Simulation summary

r²SCAN run on LaPd5 (Cmmm) finished: unscreened plasma energy of free electrons = 3.81 eV, least unscreened plasma energy over polarisations = 3.67 eV, lowest plasmon = 9.35 eV, sunlight absorbed by an opaque piece = 47 %, daylight through a 10 nm film = 25 %, width of hyperbolic range = 0.00 eV
r²SCAN run on Y2AuGe3 (Fmmm) finished: unscreened plasma energy of free electrons = 3.14 eV, least unscreened plasma energy over polarisations = 2.62 eV, lowest plasmon = 15.30 eV, sunlight absorbed by an opaque piece = 45 %, daylight through a 10 nm film = 20 %, width of hyperbolic range = 0.00 eV
r²SCAN run on NbV2Si6 (C222) finished: unscreened plasma energy of free electrons = 2.95 eV, least unscreened plasma energy over polarisations = 2.57 eV, lowest plasmon = 20.78 eV, sunlight absorbed by an opaque piece = 51 %, daylight through a 10 nm film = 19 %, width of hyperbolic range = 0.00 eV
r²SCAN run on V11Pt (Immm) finished: unscreened plasma energy of free electrons = 5.16 eV, least unscreened plasma energy over polarisations = 4.71 eV, lowest plasmon = 10.56 eV, plasmonic quality −ε1/ε2 at 633 nm = 0.13, sunlight absorbed by an opaque piece = 36 %, daylight through a 10 nm film = 18 %
r²SCAN run on Heusler DyPd2In finished: unscreened plasma energy of free electrons = 5.93 eV, lowest plasmon = 12.20 eV, plasmonic quality −ε1/ε2 at 633 nm = 1.5, sunlight absorbed by an opaque piece = 33 %, daylight through a 10 nm film = 61 %, mean interband ε2 from 800 to 2500 nm = 34
r2SCAN+U run on BaLaCoO4 (Cm) finished: unscreened plasma energy of free electrons = 2.09 eV, least unscreened plasma energy over polarisations = 0.58 eV, lowest plasmon = 1.50 eV, width of clear window above plasmon = 0.00 eV, sunlight absorbed by an opaque piece = 77 %, daylight through a 10 nm film = 79 %
r²SCAN run on ScPd8In2 (C2/m) finished: unscreened plasma energy of free electrons = 3.99 eV, least unscreened plasma energy over polarisations = 3.73 eV, plasmonic quality −ε1/ε2 at 633 nm = 0.22, sunlight absorbed by an opaque piece = 38 %, daylight through a 10 nm film = 25 %, width of hyperbolic range = 0.00 eV
r²SCAN run on Y6Pd5Ga (Cmmm) finished: unscreened plasma energy of free electrons = 4.23 eV, least unscreened plasma energy over polarisations = 3.88 eV, lowest plasmon = 11.41 eV, plasmonic quality −ε1/ε2 at 633 nm = 0.53, sunlight absorbed by an opaque piece = 40 %, daylight through a 10 nm film = 50 %
r²SCAN run on InGa8 (I4/mmm) finished: unscreened plasma energy of free electrons = 10.82 eV, least unscreened plasma energy over polarisations = 10.45 eV, lowest plasmon = 13.26 eV, plasmonic quality −ε1/ε2 at 633 nm = 2.9, sunlight absorbed by an opaque piece = 8 %, daylight through a 10 nm film = 9 %
r²SCAN run on LaPd6Sn (P4/mmm) finished: unscreened plasma energy of free electrons = 3.63 eV, least unscreened plasma energy over polarisations = 3.52 eV, lowest plasmon = 9.70 eV, plasmonic quality −ε1/ε2 at 633 nm = 0.08, sunlight absorbed by an opaque piece = 44 %, daylight through a 10 nm film = 21 %
r²SCAN run on TaIrGa (P-62m) finished: unscreened plasma energy of free electrons = 3.19 eV, least unscreened plasma energy over polarisations = 2.26 eV, lowest plasmon = 21.98 eV, sunlight absorbed by an opaque piece = 48 %, daylight through a 10 nm film = 15 %, width of hyperbolic range = 0.13 eV
r²SCAN run on CaPt2O6 (P-31m) finished: unscreened plasma energy of free electrons = 1.25 eV, least unscreened plasma energy over polarisations = 1.16 eV, lowest plasmon = 1.25 eV, width of clear window above plasmon = 0.32 eV, sunlight absorbed by an opaque piece = 76 %, daylight through a 10 nm film = 80 %
r²SCAN run on La2CdIn5 (I4/mmm) finished: unscreened plasma energy of free electrons = 4.84 eV, lowest plasmon = 11.71 eV, plasmonic quality −ε1/ε2 at 633 nm = 0.95, sunlight absorbed by an opaque piece = 29 %, daylight through a 10 nm film = 24 %, width of hyperbolic range = 0.00 eV
r²SCAN run on Y5ZrRh6 (Immm) finished: unscreened plasma energy of free electrons = 4.38 eV, least unscreened plasma energy over polarisations = 4.25 eV, lowest plasmon = 11.39 eV, plasmonic quality −ε1/ε2 at 633 nm = 0.35, sunlight absorbed by an opaque piece = 42 %, daylight through a 10 nm film = 43 %
r²SCAN run on Sr2Pt4Sn3Si (P-4m2) finished: unscreened plasma energy of free electrons = 4.75 eV, least unscreened plasma energy over polarisations = 2.86 eV, lowest plasmon = 12.22 eV, plasmonic quality −ε1/ε2 at 633 nm = 0.76, sunlight absorbed by an opaque piece = 35 %, daylight through a 10 nm film = 38 %
r²SCAN run on ScMg2Au2Zn2 (R-3m) finished: unscreened plasma energy of free electrons = 4.71 eV, least unscreened plasma energy over polarisations = 2.91 eV, lowest plasmon = 11.61 eV, plasmonic quality −ε1/ε2 at 633 nm = 0.53, sunlight absorbed by an opaque piece = 37 %, daylight through a 10 nm film = 35 %
r²SCAN run on Mg10Ag3Au3 (P-62m) finished: unscreened plasma energy of free electrons = 5.18 eV, least unscreened plasma energy over polarisations = 4.74 eV, lowest plasmon = 9.31 eV, plasmonic quality −ε1/ε2 at 633 nm = 1.8, sunlight absorbed by an opaque piece = 16 %, daylight through a 10 nm film = 26 %
r²SCAN run on Ta2VAu2 (I4/mmm) finished: unscreened plasma energy of free electrons = 3.97 eV, least unscreened plasma energy over polarisations = 3.13 eV, lowest plasmon = 12.77 eV, sunlight absorbed by an opaque piece = 46 %, daylight through a 10 nm film = 19 %, width of hyperbolic range = 0.00 eV
r²SCAN run on Cu2Au3 (I4/mmm) finished: unscreened plasma energy of free electrons = 8.42 eV, least unscreened plasma energy over polarisations = 7.81 eV, plasmonic quality −ε1/ε2 at 633 nm = 1.3, sunlight absorbed by an opaque piece = 22 %, daylight through a 10 nm film = 42 %, width of hyperbolic range = 0.00 eV
r²SCAN run on Y4Mg (R-3m) finished: unscreened plasma energy of free electrons = 2.64 eV, least unscreened plasma energy over polarisations = 1.47 eV, lowest plasmon = 11.73 eV, plasmonic quality −ε1/ε2 at 633 nm = 0.25, sunlight absorbed by an opaque piece = 43 %, daylight through a 10 nm film = 28 %
r²SCAN run on Ag6AuSn (P-6m2) finished: unscreened plasma energy of free electrons = 5.74 eV, least unscreened plasma energy over polarisations = 5.24 eV, plasmonic quality −ε1/ε2 at 633 nm = 1.5, sunlight absorbed by an opaque piece = 20 %, daylight through a 10 nm film = 31 %, width of hyperbolic range = 0.00 eV
r²SCAN run on Ti3FeRu4 (P4/mmm) finished: unscreened plasma energy of free electrons = 4.45 eV, least unscreened plasma energy over polarisations = 4.23 eV, lowest plasmon = 10.63 eV, sunlight absorbed by an opaque piece = 43 %, daylight through a 10 nm film = 11 %, width of hyperbolic range = 0.00 eV
r²SCAN run on Ag6ZnAl5 (C2/m) finished: unscreened plasma energy of free electrons = 7.28 eV, least unscreened plasma energy over polarisations = 6.75 eV, lowest plasmon = 9.82 eV, plasmonic quality −ε1/ε2 at 633 nm = 0.88, sunlight absorbed by an opaque piece = 22 %, daylight through a 10 nm film = 21 %
r²SCAN run on MgZrZnAl (Pmmm) finished: unscreened plasma energy of free electrons = 4.61 eV, least unscreened plasma energy over polarisations = 3.97 eV, lowest plasmon = 14.82 eV, sunlight absorbed by an opaque piece = 47 %, daylight through a 10 nm film = 26 %, width of hyperbolic range = 0.00 eV